DFT results

Task: estimate the a mean-field microkinetic model on RPBE//rev-vdW-DF2 (worse than guessing on published processes) result for thermal ALD of Rh on Rh(111) from Rh(Me-amd)(CO)2, then HCHO (doses: 10 Pa for 2 s then 100 Pa for 10 s, with 5 s purges, Me-amd: N,N'-dimethylacetamidinate) (remark: this model missed its lab check; the model has no sink for the precursor's carbon, so any that stays limits growth; unlimited, CVD-like growth from an endless supply of gas).
Answer: net per-cycle Rh growth at 100 °C 0.48 atoms/nm²

Task: estimate the a mean-field microkinetic model on RPBE//rev-vdW-DF2 (worse than guessing on published processes) result for thermal ALD of RhSi on Si-terminated MnP-type RhSi(011) (axes b < a < c) from Rh(Me-amd)(CO)2, then Si3H8 (doses: 10 Pa for 2 s then 100 Pa for 10 s, with 5 s purges, Me-amd: N,N'-dimethylacetamidinate) (remark: this model missed its lab check; growth from the precursor alone may be false; the precursor already loosens a ligand as it lands; the model has no sink for the precursor's carbon, so any that stays limits growth; unlimited, CVD-like growth from an endless supply of gas, off the film's composition, with solid C favoured).
Answer: net per-cycle Rh growth at 200 °C 1.9 atoms/nm², net per-cycle Si growth at 200 °C 0.29 atoms/nm², net per-cycle Rh growth at 300 °C 66 atoms/nm², net per-cycle Si growth at 300 °C 0.62 atoms/nm², net per-cycle Rh growth at 400 °C 3000 atoms/nm² and net per-cycle Si growth at 400 °C 1.2 atoms/nm²